Calculated properties

* In₆MgAs₄Se₄(1 1 1) (F4̄3m): r²SCAN+rVV10 surface energy γ 0.8 J/m^2
* Hf₄AsN₄Br₂(0001) (R3m): r²SCAN+D4 surface energy γ 0.1 J/m^2
* beta-Si3N4 (P63/m), (12-30) surface: r2SCAN surface energy γ 2.4 J/m^2; vs experimental value: Si3N4 (phase not stated): mean surface energy = 1.8 J/m² (powder, clean, not oxidised)
* ScSr₂SbO₆(1 1 0) (P2₁/c): r2SCAN surface energy γ 1.3 J/m^2
* Ir₄Si₅ (iridium silicide) (P2₁/m), (0 0 1)-oriented surface: r2SCAN surface energy γ 2.0 J/m^2
* UPb₂BaRb₂O₉(101̄2) (P3̄c1): r2SCAN (remark: may be polar) surface energy γ 0.9 J/m^2
* ordered In₀.₅Ga₀.₅N(1 1 1) (I4̄2d): r2SCAN (remark: may be polar) surface energy γ 2.2 J/m^2
* TaTiO₃N(1 0 1̄) (P2₁): r2SCAN surface energy γ 1.3 J/m^2
* NaGeNbO₅(2 0 1̄) (Cc): r²SCAN+rVV10 surface energy γ 1.1 J/m^2
* Sc-Zr-Tc compound Sc₃ZrTc₈ (P3m1), (011̄3)-oriented surface: r2SCAN surface energy γ 2.5 J/m^2
* LiSbO2 (P21/c), (100) surface: r²SCAN+rVV10 surface energy γ 0.2 J/m^2
* La2LuYTi4O10S4 (Amm2), (111) surface: r2SCAN surface energy γ 1.0 J/m^2